First-principles data

- single Mn adatom on the Ti(0001) surface: DFT-PBEsol (remark: the program warned about an electronic state; functionals disagree on its spin) energy change upon incorporation by exchange with a surface atom -1.113 eV